Computed values

Calculations on SrTiNiAs2 (I-4m2) with PBEsol yield a volume of 20 A^3/atom.